Relaxed structures from a DFT study of B on Al's site in AlN (P63mc)

They can include metastable forms and reference structures, such as a clean host or a free molecule. Learned potentials proposed many of the starting structures, and made any amorphous part.

A periodic cell (Al79BN80), relaxed in HSE06:
160
Lattice="-12.4285 0 0 6.2142 -5.3817 9.9579 -1.5536 13.4542 0" pbc="T T T"
Al -12.427 1.78 0.004
Al -6.211 1.8 0
Al -3.097 1.777 0.001
Al -7.77 4.487 -0.001
Al -1.552 4.481 0.004
Al -12.47 7.22 0.009
Al -9.33 7.183 0.003
Al -6.204 7.18 0.002
Al -3.063 7.219 0.008
Al -10.928 9.883 0.006
Al -4.606 9.881 0.006
B -1.552 9.867 0.036
Al -12.443 12.497 0.006
Al -3.09 12.496 0.006
Al -9.32 12.559 0.004
Al -6.214 12.556 0.003
N -1.552 9.866 1.693
N -10.871 -0.902 1.901
N -7.765 -0.894 1.905
N -4.661 -0.896 1.904
N -1.555 -0.903 1.9
N -9.323 1.791 1.898
N -6.213 1.796 1.9
N -3.104 1.79 1.904
N 0.002 1.791 1.905
N -10.877 4.489 1.899
N -7.768 4.485 1.899
N -4.655 4.488 1.899
N -1.552 4.48 1.905
N -9.322 7.176 1.901
N -6.211 7.175 1.901
N -3.102 7.175 1.903
N -0.003 7.175 1.904
N -10.875 9.871 1.901
N -7.767 9.865 1.901
N -4.659 9.87 1.901
Al -3.086 8.982 2.432
Al -0.019 8.982 2.432
Al -1.552 11.636 2.432
Al -10.873 0.892 2.491
Al -7.767 0.902 2.495
Al -4.662 0.899 2.495
Al -1.551 0.891 2.489
Al -9.324 3.587 2.485
Al -6.21 3.591 2.486
Al -3.107 3.586 2.495
Al 0.003 3.587 2.495
Al -10.876 6.282 2.492
Al -7.767 6.281 2.486
Al -4.657 6.282 2.492
Al -1.553 6.275 2.493
Al -9.323 8.969 2.489
Al -6.21 8.968 2.488
Al -10.871 11.662 2.492
Al -7.767 11.66 2.492
Al -4.663 11.661 2.492
N -9.318 -1.794 4.391
N -6.214 -1.794 4.394
N -3.11 -1.793 4.392
N 0.002 -1.81 4.352
N -7.767 0.903 4.401
N -4.664 0.901 4.398
N -1.552 0.895 4.391
N 1.558 0.897 4.395
N -9.323 3.588 4.383
N -6.211 3.59 4.384
N -3.109 3.589 4.399
N 0.004 3.589 4.399
N -7.767 6.28 4.384
N -4.662 6.279 4.398
N -1.553 6.276 4.392
N 1.556 6.279 4.398
N -9.322 8.965 4.393
N -6.213 8.965 4.393
N -3.092 8.979 4.352
N -0.014 8.979 4.351
Al -7.766 -0.894 4.982
Al -4.662 -0.895 4.984
Al -1.548 -0.904 4.966
Al 1.551 -0.902 4.967
Al -9.321 1.803 4.992
Al -6.215 1.806 4.993
Al -3.106 1.793 4.984
Al 0.002 1.793 4.982
Al -7.768 4.485 4.964
Al -4.666 4.483 4.993
Al -1.553 4.484 4.986
Al 1.561 4.483 4.993
Al -9.314 7.17 4.99
Al -6.22 7.17 4.99
Al -3.104 7.183 4.965
Al -0.001 7.183 4.965
Al -7.767 9.864 4.981
Al -4.654 9.863 4.967
Al -1.552 9.867 4.977
Al 1.549 9.863 4.966
N -7.767 4.484 6.845
N -6.213 -3.59 6.882
N -3.109 -3.594 6.875
N 0.002 -3.586 6.876
N 3.11 -3.596 6.874
N -7.766 -0.894 6.882
N -4.663 -0.89 6.886
N -1.55 -0.9 6.872
N 1.556 -0.894 6.875
N -6.218 1.816 6.903
N -3.107 1.794 6.884
N 0.003 1.794 6.883
N 3.113 1.814 6.902
N -4.677 4.479 6.903
N -1.552 4.482 6.89
N 1.573 4.478 6.903
N -9.305 7.16 6.901
N -6.229 7.16 6.9
N -3.108 7.179 6.871
N 0.003 7.178 6.871
Al -6.214 -1.796 7.471
Al -3.108 -1.795 7.464
Al 0.003 -1.79 7.469
Al 3.109 -1.798 7.465
Al -7.767 0.899 7.477
Al -4.667 0.908 7.475
Al -1.552 0.896 7.467
Al 1.562 0.905 7.471
Al -6.256 3.614 7.512
Al -3.115 3.588 7.476
Al 0.01 3.588 7.476
Al 3.15 3.613 7.511
Al -7.767 6.228 7.51
Al -4.659 6.28 7.472
Al -1.553 6.282 7.465
Al 1.554 6.279 7.472
Al -6.218 8.958 7.47
Al -3.107 8.971 7.469
Al 0.002 8.968 7.47
Al 3.113 8.957 7.471
N -4.675 -4.525 9.373
N -1.553 -4.48 9.368
N 1.555 -4.485 9.369
N 4.677 -4.526 9.375
N -6.214 -1.803 9.372
N -3.117 -1.794 9.368
N 0.007 -1.782 9.369
N 3.113 -1.804 9.367
N -4.687 0.931 9.376
N -1.554 0.904 9.37
N 1.582 0.93 9.373
N 4.662 0.892 9.373
N -3.138 3.596 9.377
N 0.032 3.595 9.377
N -6.396 3.695 9.445
N 3.291 3.694 9.444
N -7.767 6.065 9.443
N -4.655 6.282 9.369
N -1.553 6.28 9.368
N 1.55 6.28 9.369
Al -3.119 -3.6 9.956
Al -4.671 -0.882 9.957
Al 1.569 -0.883 9.957
Al -1.553 4.485 9.957

A periodic cell (Al79BN80, charge +1, net moment 1 μB), relaxed in HSE06:
160
Lattice="-12.4285 0 0 6.2142 -5.3817 9.9579 -1.5536 13.4542 0" pbc="T T T"
Al -12.442 1.796 0.009
Al -3.112 1.798 0.004
Al -10.878 4.483 0.003
Al -7.771 4.491 0.007
Al -4.66 4.487 0.007
Al -1.556 4.488 0.007
Al -12.43 7.167 0.001
Al -9.322 7.174 0.002
Al -6.215 7.18 0.006
Al -3.108 7.172 0.002
Al -10.876 9.855 0.002
Al -7.767 9.863 0.005
Al -4.663 9.865 0.001
Al -12.444 12.549 0.007
Al -6.21 12.549 0.013
Al -3.117 12.555 0.003
N -6.24 1.776 1.833
N -10.872 -0.894 1.896
N -7.767 -0.883 1.867
N -4.653 -0.904 1.909
N -1.562 -0.898 1.905
N -9.31 1.783 1.866
N -3.116 1.795 1.9
N -0.005 1.796 1.905
N -10.875 4.479 1.901
N -7.769 4.484 1.899
N -4.665 4.485 1.906
N -1.558 4.492 1.911
N -9.321 7.173 1.902
N -6.212 7.178 1.912
N -3.109 7.175 1.904
N -0.003 7.168 1.904
N -10.864 9.869 1.897
N -7.76 9.867 1.907
N -4.657 9.865 1.903
N -1.545 9.868 1.9
Al -10.875 0.901 2.481
Al -7.771 0.895 2.491
Al -4.672 0.895 2.474
Al -1.56 0.898 2.492
Al -9.321 3.583 2.481
Al -6.22 3.575 2.471
Al -3.109 3.589 2.494
Al -0.005 3.592 2.496
Al -10.874 6.275 2.49
Al -7.767 6.278 2.491
Al -4.658 6.282 2.502
Al -1.562 6.286 2.507
Al -9.314 8.967 2.489
Al -6.205 8.972 2.502
Al -3.101 8.97 2.474
Al 0.014 8.966 2.473
Al -4.657 11.648 2.509
Al -10.872 11.664 2.479
Al -7.768 11.663 2.484
Al -1.553 11.669 2.474
N -9.31 -1.786 4.381
N -6.209 -1.793 4.386
N -3.094 -1.827 4.43
N 0.011 -1.773 4.369
N -7.764 0.899 4.384
N -4.661 0.889 4.382
N -1.556 0.897 4.392
N 1.557 0.911 4.381
N -9.322 3.585 4.381
N -6.209 3.58 4.378
N -3.108 3.592 4.394
N -0.011 3.601 4.398
N -7.767 6.274 4.391
N -4.647 6.296 4.419
N -1.578 6.307 4.43
N 1.552 6.279 4.391
N -9.304 8.969 4.391
N -6.186 8.972 4.419
N -3.078 8.985 4.376
N 0.026 8.97 4.369
Al -1.524 9.883 4.897
Al -7.758 -0.894 4.98
Al -4.65 -0.908 4.981
Al -1.543 -0.895 4.976
Al 1.565 -0.883 4.964
Al -9.318 1.797 4.979
Al -6.208 1.789 4.981
Al -3.11 1.796 4.975
Al -0.003 1.803 4.975
Al -7.767 4.477 4.972
Al -4.66 4.487 4.973
Al -1.564 4.502 4.989
Al 1.553 4.484 4.977
Al -9.321 7.174 4.976
Al -6.222 7.17 4.983
Al -3.118 7.234 5.011
Al 0.004 7.183 4.975
Al -4.611 9.828 5.011
Al -7.753 9.869 4.974
Al 1.572 9.872 4.965
N 0.239 -3.45 6.784
N -6.18 -3.589 6.879
N 3.14 -3.579 6.871
N -7.749 -0.897 6.879
N -4.619 -0.944 6.887
N -1.547 -0.899 6.879
N 1.574 -0.872 6.869
N -6.198 1.783 6.88
N -3.107 1.8 6.878
N -0.007 1.809 6.878
N 3.115 1.796 6.878
N -7.765 4.474 6.876
N -4.655 4.504 6.878
N -1.58 4.543 6.892
N 1.551 4.485 6.878
N -9.326 7.175 6.879
N -6.236 7.162 6.884
N -0.005 7.183 6.877
N -2.938 -3.756 6.987
N -3.171 7.402 6.987
Al -6.2 -1.796 7.476
Al -3.055 -1.838 7.492
Al 3.121 -1.783 7.468
Al 0.016 -1.717 7.482
Al -7.761 0.897 7.47
Al -4.645 0.877 7.47
Al -1.557 0.907 7.469
Al 1.557 0.921 7.47
Al -6.211 3.581 7.469
Al -3.109 3.595 7.473
Al -0.015 3.61 7.467
Al 3.106 3.586 7.47
Al -7.786 6.263 7.471
Al -4.703 6.277 7.484
Al -1.569 6.345 7.495
Al 1.551 6.273 7.467
Al -6.229 8.932 7.486
Al 0.074 8.944 7.482
Al 3.129 8.967 7.469
B -3.522 8.728 7.656
N -1.622 -4.525 9.127
N -4.678 -4.493 9.371
N 1.546 -4.495 9.361
N 4.654 -4.485 9.368
N -6.217 -1.796 9.374
N -3.103 -1.8 9.373
N -0.009 -1.795 9.361
N 3.103 -1.793 9.369
N -4.658 0.89 9.369
N -1.553 0.897 9.369
N 1.549 0.897 9.37
N 4.659 0.895 9.369
N -6.214 3.581 9.369
N -3.107 3.588 9.371
N -0.004 3.591 9.368
N 3.104 3.585 9.371
N -7.778 6.274 9.371
N -4.676 6.27 9.369
N -1.556 6.285 9.378
N 1.548 6.277 9.366
Al -3.132 -3.586 9.931
Al -0.024 -3.602 9.876
Al -3.118 7.153 9.932
Al 4.66 4.478 9.957

A periodic cell (Al79BN80), relaxed in HSE06:
160
Lattice="-12.4285 0 0 6.2142 -5.3817 9.9579 -1.5536 13.4542 0" pbc="T T T"
Al -7.767 4.488 0
Al -4.664 4.483 0
Al -1.552 4.486 0.003
Al -12.427 7.177 0.002
Al -9.321 7.179 0.002
Al -6.213 7.18 0.003
Al -10.874 9.871 0.001
Al -7.767 9.872 0
Al -12.433 12.554 0.002
Al -6.209 12.556 0.003
Al -3.106 12.555 0.003
N -10.88 -0.901 1.903
N -7.766 -0.88 1.861
N -4.654 -0.901 1.903
N -1.552 -0.902 1.909
N -9.306 1.783 1.86
N -6.226 1.785 1.861
N -3.108 1.794 1.898
N 0.002 1.794 1.899
N -10.873 4.482 1.899
N -7.766 4.486 1.899
N -4.661 4.487 1.903
N -1.553 4.49 1.906
N -9.32 7.177 1.903
N -6.21 7.18 1.909
N -3.107 7.173 1.892
N -0.001 7.179 1.909
N -10.876 9.867 1.905
N -7.765 9.867 1.905
N -4.661 9.866 1.893
N -1.551 9.865 1.893
Al -10.868 0.896 2.475
Al -7.766 0.897 2.486
Al -4.666 0.896 2.476
Al -1.553 0.895 2.488
Al -9.318 3.579 2.473
Al -6.214 3.581 2.476
Al -3.107 3.589 2.489
Al -0.001 3.589 2.489
Al -10.874 6.278 2.489
Al -7.765 6.28 2.49
Al -4.654 6.283 2.5
Al -1.56 6.286 2.501
Al -9.32 8.972 2.494
Al -6.207 8.976 2.502
Al -3.107 8.968 2.473
Al -0.005 8.975 2.502
Al -1.554 11.65 2.501
Al -10.869 11.667 2.477
Al -7.771 11.667 2.476
Al -4.658 11.651 2.502
N -9.318 -1.791 4.383
N -6.216 -1.792 4.382
N -3.102 -1.814 4.411
N -0.004 -1.814 4.411
N -7.765 0.897 4.386
N -4.66 0.892 4.384
N -1.554 0.895 4.389
N 1.553 0.893 4.383
N -9.321 3.581 4.38
N -6.207 3.586 4.384
N -3.106 3.59 4.391
N -0.005 3.594 4.393
N -7.765 6.279 4.391
N -4.645 6.294 4.41
N -1.568 6.296 4.411
N 1.553 6.281 4.39
N -9.32 8.974 4.398
N -6.196 8.977 4.412
N -3.107 8.97 4.355
N -0.017 8.978 4.412
Al -7.766 -0.899 4.979
Al -4.656 -0.906 4.977
Al -1.553 -0.898 4.984
Al 1.549 -0.906 4.976
Al -9.322 1.789 4.978
Al -6.209 1.793 4.978
Al -3.107 1.795 4.976
Al -0.001 1.796 4.975
Al -7.766 4.48 4.972
Al -4.655 4.495 4.98
Al -1.559 4.497 4.983
Al 1.555 4.484 4.975
Al -9.32 7.176 4.979
Al -6.212 7.177 4.984
Al -3.107 7.226 5.02
Al 0 7.178 4.984
Al -4.618 9.841 5.02
Al -1.596 9.842 5.02
Al -7.759 9.869 4.982
Al 1.547 9.87 4.982
N -6.181 -3.594 6.885
N 3.077 -3.593 6.885
N -7.765 -0.905 6.88
N -4.634 -0.93 6.882
N -1.553 -0.892 6.881
N 1.528 -0.931 6.88
N -6.202 1.792 6.879
N -3.107 1.802 6.88
N -0.004 1.802 6.876
N 3.103 1.78 6.878
N -7.765 4.479 6.875
N -4.645 4.526 6.882
N -1.569 4.527 6.885
N 1.555 4.485 6.876
N -9.32 7.176 6.878
N -6.216 7.174 6.879
N 0.004 7.175 6.88
N -2.924 -3.695 6.953
N -0.182 -3.694 6.953
N -3.107 7.39 6.954
Al -6.204 -1.801 7.472
Al -3.064 -1.838 7.473
Al -0.042 -1.837 7.473
Al 3.1 -1.798 7.472
Al -7.763 0.894 7.468
Al -4.649 0.883 7.469
Al -1.554 0.9 7.47
Al 1.54 0.883 7.465
Al -6.2 3.599 7.465
Al -3.107 3.602 7.471
Al -0.009 3.604 7.465
Al 3.106 3.581 7.465
Al -7.767 6.277 7.467
Al -4.644 6.339 7.475
Al -1.569 6.34 7.475
Al 1.555 6.28 7.468
Al -6.159 8.954 7.473
B -3.107 8.969 7.503
Al -0.054 8.955 7.473
Al 3.108 8.97 7.466
N -1.553 -4.484 9.16
N -4.659 -4.489 9.368
N 1.553 -4.489 9.368
N 4.661 -4.484 9.368
N -6.213 -1.794 9.371
N -3.101 -1.794 9.367
N -0.004 -1.794 9.367
N 3.107 -1.792 9.371
N -4.658 0.894 9.37
N -1.553 0.901 9.372
N 1.55 0.894 9.365
N 4.664 0.897 9.367
N -6.209 3.589 9.365
N -3.107 3.592 9.372
N -0.003 3.591 9.365
N 3.107 3.585 9.365
N -7.769 6.277 9.367
N -4.663 6.284 9.369
N -1.55 6.285 9.37
N 1.556 6.279 9.368
Al -3.086 -3.601 9.898
Al -0.019 -3.6 9.898
Al -3.106 7.2 9.9
Al -6.211 -3.589 9.954
Al 3.105 -3.588 9.954
Al -4.656 -0.901 9.956
Al 3.106 1.789 9.952
Al 1.553 4.485 9.953
Al 4.663 4.483 9.953
